Simulation summary

| compound | symmetry | system | functional | volume [A^3/atom] |
|---|---|---|---|---|
| Zn4S3Te | Cm | - | LDA | 21.1 |
| LiCr2InF8 | I422 | spins ferromagnetic | PBE | 12.2 |